Computed values

1. Ra₂YbB₆O₁₂ [R-3, no. 148]: DFT-r2SCAN oxygen 2p occupation number per atom 4.2, occupied O 2p band center relative to the Fermi level -7.55 eV
2. PbInIO₆ [P312, no. 149]: DFT-r2SCAN indium 5p occupation number per atom 0.7, VBM-referenced center of mass of the occupied In 5p partial DOS -4.11 eV, iodine 5p occupation number per atom 1.5, VBM-referenced center of mass of the occupied I 5p partial DOS -6.48 eV, oxygen 2p occupation number per atom 4.9, VBM-referenced center of mass of the occupied O 2p partial DOS -2.90 eV
3. La3O2Se2 [C2/m]: DFT-r2SCAN lanthanum 5d occupation number per atom 1.5, occupied La 5d band center relative to the Fermi level -4.40 eV, lanthanum 4f occupation number per atom 0.2, occupied La 4f band center relative to the Fermi level -3.94 eV, oxygen 2p occupation number per atom 4.7, occupied O 2p band center relative to the Fermi level -5.25 eV
4. RbLi2ScSb2 [P-3m1]: r2SCAN+rVV10 antimony 5p occupation number per atom 4.5, VBM-referenced center of mass of the occupied Sb 5p partial DOS -2.11 eV
5. MnAsSe [Pmn2₁, no. 31]: DFT-r2SCAN manganese 3d occupation number per atom 5.4, occupied Mn 3d band center relative to the Fermi level -3.66 eV, arsenic 4s occupation number per atom 1.8, occupied As 4s band center relative to the Fermi level -11.09 eV, arsenic 4p occupation number per atom 3.6, occupied As 4p band center relative to the Fermi level -3.50 eV
6. Rb₂NaPdF₆ [I4/mmm, no. 139]: DFT-r2SCAN rubidium 4p occupation number per atom 6.0, VBM-referenced center of mass of the occupied Rb 4p partial DOS -9.06 eV, palladium 4d occupation number per atom 7.9, VBM-referenced center of mass of the occupied Pd 4d partial DOS -3.20 eV, fluorine 2p occupation number per atom 5.7, VBM-referenced center of mass of the occupied F 2p partial DOS -3.64 eV
7. FeCo₁₄Ir [Amm2, no. 38]: DFT-r2SCAN iron 3d occupation number per atom 6.7, occupied Fe 3d band center relative to the Fermi level -3.11 eV, cobalt 3d occupation number per atom 7.8, occupied Co 3d band center relative to the Fermi level -2.74 eV, iridium 5d occupation number per atom 8.1, occupied Ir 5d band center relative to the Fermi level -3.74 eV
8. AgSbSO2F6 [P21/c]: DFT-r2SCAN sulfur 3p occupation number per atom 2.2, VBM-referenced center of mass of the occupied S 3p partial DOS -5.57 eV, oxygen 2p occupation number per atom 4.7, VBM-referenced center of mass of the occupied O 2p partial DOS -3.89 eV, fluorine 2p occupation number per atom 5.6, VBM-referenced center of mass of the occupied F 2p partial DOS -4.09 eV
9. Sn(SeO3)2 [P21/c]: DFT-r2SCAN oxygen 2p occupation number per atom 4.9, VBM-referenced center of mass of the occupied O 2p partial DOS -2.54 eV
10. La3Pt4Sn4 [Immm]: DFT-r2SCAN tin 5s occupation number per atom 1.4, occupied Sn 5s band center relative to the Fermi level -7.95 eV, tin 5p occupation number per atom 2.6, occupied Sn 5p band center relative to the Fermi level -3.47 eV
11. Sn5Te4Se [I4/mmm]: r2SCAN+rVV10 tin 5s occupation number per atom 1.9, occupied Sn 5s band center relative to the Fermi level -6.60 eV, tin 5p occupation number per atom 1.9, tellurium 5s occupation number per atom 1.8, occupied Te 5s band center relative to the Fermi level -11.78 eV, tellurium 5p occupation number per atom 4.3
12. MgNiPt₄Ga₂ [P4/mmm, no. 123]: DFT-r2SCAN gallium 4p occupation number per atom 2.5, occupied Ga 4p band center relative to the Fermi level -4.60 eV